Simulation summary

211 MAX phase V₂AlC, -2% [11-20] uniaxial strain
functional: PET-MAD-S 1.6 (machine-learned potential)
lowest optical phonon at the zone centre (negative if imaginary): 106.0 cm⁻¹

trigonal Ni₂CuMg₃ (space group P-3m1, no. 164)
functional: r²SCAN
lowest optical phonon at the zone centre (negative if imaginary): 113.3 cm⁻¹

D022-MgAl3 (space group I4/mmm)
functional: HSE06
lowest optical phonon at the zone centre (negative if imaginary): 179.2 cm⁻¹

GeTe2 (space group Fdd2), +3% biaxial strain in the (001) plane, other dimensions held
functional: r²SCAN
lowest optical phonon at the zone centre (negative if imaginary): 11.06 cm⁻¹

trigonal Ti₄S₂Se₅Te (space group P3m1, no. 156), lattice fixed to that of Hf₄S₂Se₅Te
functional: r2SCAN+D3(BJ)
lowest optical phonon at the zone centre (negative if imaginary): 12.19 cm⁻¹

monoclinic InAl₂Se₃ (space group C2/m, no. 12), lattice fixed to that of InAl₂Te₃
functional: PET-OMat-S+D3(BJ) (machine-learned potential)
lowest optical phonon at the zone centre (negative if imaginary): 44.80 cm⁻¹

La2RhPd (space group Amm2)
functional: PBEsol
lowest optical phonon at the zone centre (negative if imaginary): 66.20 cm⁻¹
electron-phonon coupling constant λ: 0.507
electrons' mean free path at 300 K: 5.134 nm

orthorhombic Ba₂Au₂Sn (space group Immm, no. 71), (100) plane strained biaxially by -3%
functional: MACE-MPA-0 (machine-learned potential)
lowest optical phonon at the zone centre (negative if imaginary): 47.25 cm⁻¹

cubic MgZrNi₂ (space group Fm-3m, no. 225), [001]–[110] shear strain: +0.75%
functional: PET-MAD-S 1.6 (machine-learned potential)
lowest optical phonon at the zone centre (negative if imaginary): 95.04 cm⁻¹

rhombohedral KClF₂ (space group R-3m, no. 166)
functional: PBEsol
lowest optical phonon at the zone centre (negative if imaginary): 89.64 cm⁻¹
mean electronic relative permittivity: 2.081
long-wavelength refractive index (mean over directions): 1.442
birefringence (extraordinary less ordinary index): 0.262

orthorhombic TaNb₂Cr₂Mo (space group Cmmm, no. 65), (010) plane strained biaxially by -2.4%
functional: r²SCAN
lowest optical phonon at the zone centre (negative if imaginary): 78.79 cm⁻¹

tetragonal K₂GaH₅ (space group P4/mmm, no. 123)
functional: PBEsol
lowest optical phonon at the zone centre (negative if imaginary): 92.05 cm⁻¹
mean electronic relative permittivity: 3.730
long-wavelength refractive index (mean over directions): 1.931

BaAuSn (space group P-6m2)
functional: WC
lowest optical phonon at the zone centre (negative if imaginary): 75.56 cm⁻¹

LiNbO3-type LiTaO₃, +1.5% [0001] uniaxial strain
functional: r²SCAN
lowest optical phonon at the zone centre (negative if imaginary): 145.5 cm⁻¹
mean lattice thermal conductivity at 300 K: 6.580 W/(m K)
lattice thermal conductivity across the c axis at 300 K: 5.733 W/(m K)
mean lattice thermal conductivity at 300 K with a single isotope of each element: 6.591 W/(m K)
measured: unstrained LiTaO3 (R3c): thermal conductivity = 4.2 W/(m K) (single crystal); unstrained LiTaO3 (trigonal, R3c): thermal conductivity = 4.4 W/(m K)

InGa3N2As2 (space group P3m1)
functional: PET-OMat-S (machine-learned potential)
lowest optical phonon at the zone centre (negative if imaginary): 30.80 cm⁻¹

tetragonal SrPtSi₃ (space group I4mm, no. 107), at p = 5 GPa
functional: HSE06
lowest optical phonon at the zone centre (negative if imaginary): 133.1 cm⁻¹